DFT results

1. CdHgTe<sub>2</sub> [P-4m2]: GGA-PBEsol lowest ω<sub>opt</sub>(Γ) (< 0 if imaginary) 24.88 cm-1, average lattice thermal conductivity at room temperature 1.947 W m⁻¹ K⁻¹, κ<sub>L</sub> perpendicular to c at room temperature 1.974 W m⁻¹ K⁻¹, lattice thermal conductivity (κ<sub>xx</sub> + κ<sub>yy</sub> + κ<sub>zz</sub>)/3 at room temperature with one isotope per element 1.956 W m⁻¹ K⁻¹
2. AlBP2 [Pmn21], +1.5% uniaxial strain along [100]: GGA-PBEsol atomic volume 15.7 A^3/atom
3. RbNa5H6 [P-62m]: r²SCAN ε<sub>s</sub> 24.9
4. Mg<sub>2</sub>Zn<sub>3</sub>Se<sub>4</sub>Te [R3m]: PET-MAD-S 1.6 (machine-learned potential) shear modulus (VRH average) 22.47 GPa, VRH-averaged elastic modulus E 58.67 GPa, elastic stiffness constant C<sub>11</sub> 85.19 GPa, elastic stiffness constant C<sub>12</sub> 33.12 GPa, elastic stiffness constant C<sub>13</sub> 29.52 GPa, elastic stiffness constant C<sub>33</sub> 98.44 GPa
5. Mg4LaZn [P4/mmm]: r²SCAN lowest ω<sub>opt</sub>(Γ) (< 0 if imaginary) 70.47 cm-1
6. LuScSe<sub>2</sub>O<sub>6</sub>F<sub>2</sub> [Pm]: r²SCAN theoretical band-gap energy 4.21 eV
7. Hf<sub>2</sub>ZrAl<sub>3</sub> [Cmmm]: HSE lowest ω<sub>opt</sub>(Γ) (< 0 if imaginary) 127.9 cm-1
8. MgHg3SSe2Te [Cm], +2.4% biaxial strain in the (100) plane: r²SCAN unit-cell edge length a 8.668 Å, lattice constant b 8.917 Å, unit-cell parameter c 7.695 Å, mass density 6.538 g/cm^3, mean nearest-neighbour distance 2.605 Å, shortest Te nearest-neighbour distance 2.806 Å
9. LiCaAs [P-6m2]: LDA atomic volume 20.2 A^3/atom
10. CaMg<sub>3</sub>Se<sub>4</sub> [Pm-3m]: GGA-PBEsol average high-frequency dielectric constant 6.664, average lattice thermal conductivity at room temperature 6.935 W m⁻¹ K⁻¹, lattice thermal conductivity (κ<sub>xx</sub> + κ<sub>yy</sub> + κ<sub>zz</sub>)/3 at room temperature with one isotope per element 7.030 W m⁻¹ K⁻¹, static refractive index n(0) averaged over directions 2.581, birefringence Δn (n<sub>e</sub> − n<sub>o</sub>) 0.000
11. Pb<sub>5</sub>ZnS<sub>6</sub> [P-3m1]: GGA-PBEsol atomic volume 23.9 A^3/atom
12. LaY<sub>2</sub>LuO<sub>6</sub> [P3m1]: r²SCAN atomic volume 14.0 A^3/atom
13. Gd<sub>3</sub>GaO<sub>6</sub> [R3]: PBEsol+U theoretical band-gap energy 3.78 eV
14. 1T-HfSe2 [P-3m1], -0.8% uniaxial strain along [1-100]: PET-MAD-S 1.6+D3(BJ) (machine-learned potential) (remark: without LO-TO splitting) highest optical phonon frequency at Γ 232 cm-1
15. PtZn3 [P-6m2]: MACE-MPA-0 (machine-learned potential) (remark: without LO-TO splitting) highest optical phonon frequency at Γ 178 cm-1
16. TiNi<sub>4</sub>Ga [Cmmm]: GGA-PBEsol (remark: without LO-TO splitting) highest optical phonon frequency at Γ 419 cm-1
17. MgCd<sub>2</sub>HgSe<sub>4</sub> [I-42m], under biaxial strain of +2.4% in the (001) plane: PET-MAD-S 1.6 (machine-learned potential) lowest ω<sub>opt</sub>(Γ) (< 0 if imaginary) 35.99 cm-1
18. Lu<sub>2</sub>ZnC [P6<sub>3</sub>/mmc]: BEEF-vdW atomic volume 20.0 A^3/atom
19. InSbF6 [C2/m], +2.25% shear strain between [100] and [010]: HSE (remark: doubtful: the cells may differ in a second way, such as a distortion that only some of them made, so their differences needn't come from the stated change) theoretical minimum direct band gap 4.885 eV
20. Al<sub>2</sub>PAs [P3m1]: HSE theoretical band-gap energy 2.42 eV
21. BaPb<sub>3</sub>S<sub>4</sub> [Cmmm], -0.8% strain applied along the [010] axis: DSH theoretical minimum direct band gap 1.405 eV
22. RbNaCdS<sub>2</sub> [I-4m2]: r²SCAN atomic volume 26.7 A^3/atom
23. BaPt<sub>2</sub>Zn<sub>4</sub> [I4/mmm]: MACE-MPA-0 (machine-learned potential) atomic volume 18.3 A^3/atom
24. SnPtS<sub>2</sub>Se<sub>2</sub> [P-3m1], under biaxial strain of +2% in the (0001) plane: rev-vdW-DF2 (remark: doubtful: it relaxed to a cell whose proportions differ from the given one's by over 8%) average DOS within approximately ±0.2 eV of the Fermi level 0.167 states/eV per atom, strain energy per atom 7.010 meV per atom, average in-plane normal stress (+ tensile, − compressive) 2.458 GPa